r2SCAN and r2SCAN+rVV10 run on ZnN2H4Te [P21] finished: electronic dielectric constant = 4.56, ionic dielectric constant = 1.51, RI = 2.14, birefringence Δn = 0.359, electronic zero-frequency reflectivity R(0) = 0.131, electronic polarisability = 13.2 Å³ per formula unit